Zr3N2(10-10) slab (R-3c, No. 167) by DFT (r2SCAN) → specific surface energy 2.29 J/m^2
Rb2GaAlSn4(105) slab (I-42d, No. 122) by DFT (r2SCAN) (remark: may be polar) → specific surface energy 0.45 J/m^2
CaF2-type PtAl2(110) slab by DFT (r2SCAN) → specific surface energy 1.50 J/m^2
GeO(100) slab (P212121, No. 19) by DFT (r2SCAN) → specific surface energy 0.38 J/m^2
Cs2RbFeF6(100) slab (Fm-3m, No. 225) by r2SCAN+U → specific surface energy 0.37 J/m^2
BaSn2Bi2(0001) slab (R-3m, No. 166) by DFT (r2SCAN) → specific surface energy 0.23 J/m^2
Ti5Si3C(10-12) slab (P63/mcm, No. 193) by DFT (r2SCAN) → specific surface energy 2.21 J/m^2
Pb2FeRuO6(211) slab (I4mm, No. 107) by DFT (r2SCAN) → specific surface energy 0.88 J/m^2
S (R-3), (21-31) surface by r2SCAN+rVV10 → specific surface energy 0.18 J/m^2
Dy2RhAg(110) slab (Fm-3m, No. 225) by DFT (r2SCAN) → specific surface energy 1.11 J/m^2
MoRuP2(11-28) slab (P63/mmc, No. 194) by DFT (r2SCAN) → specific surface energy 1.60 J/m^2
AuBe2(100) slab (Fd-3m, No. 227) by DFT (r2SCAN) → specific surface energy 1.59 J/m^2
K3Mo2O7Br(11-21) slab (P63/mmc, No. 194) by r2SCAN+rVV10 (remark: perhaps lowered by a distortion) → specific surface energy 0.21 J/m^2
SnSb2(001) slab (P4/mmm, No. 123) by r2SCAN+rVV10 → specific surface energy 0.50 J/m^2
CaAuSi3(110) slab (I4mm, No. 107) by DFT (r2SCAN) → specific surface energy 0.81 J/m^2
Heusler ScCu2Al(111) slab by DFT (PBEsol) → specific surface energy 1.75 J/m^2
Mg2AgB3 (Cmcm), (190) surface by DFT (r2SCAN) → specific surface energy 1.24 J/m^2
Ni2Be6Si(102) slab (I41/amd, No. 141), treated as non-magnetic by DFT (r2SCAN) → specific surface energy 2.10 J/m^2
Y3AlSi5(116) slab (I41md, No. 109) by DFT (PBEsol) → specific surface energy 0.85 J/m^2
FeCo2Si6(10-11) slab (P-3m1, No. 164) by DFT (r2SCAN) → specific surface energy 1.61 J/m^2
Mn3GeAs4(110) slab (I-42m, No. 121) by DFT (r2SCAN) → specific surface energy 0.64 J/m^2
half-Heusler TiNiSn(210) slab (F-43m, No. 216), treated as non-magnetic by DFT (r2SCAN) → specific surface energy 2.15 J/m^2
MoOs4B5(20-23) slab (P-6m2, No. 187) by DFT (r2SCAN) → specific surface energy 3.27 J/m^2
Rb6ZnTl6Sn6 (R-3), (11-20) surface by DFT (r2SCAN) → specific surface energy 0.19 J/m^2